Computed values

crystal & case & functional & remark & solute segregation energy to the energetically preferred site from a substitutional site in bulk CoSi2 (negative if bound) [eV] \\
\hline
Ag_Co at the Si-terminated CoSi2(111)/Ta-terminated WC-type TaN(0001) coincidence interface & one solute atom per 0.86 nm², matched at 7:12 surface cells, rotated by 10.9°, TaN strained by -2.2% and -2.2% & RPBE & not checked against measurements; an idealized interface, with no sites tried inside the TaN & -0.67 \\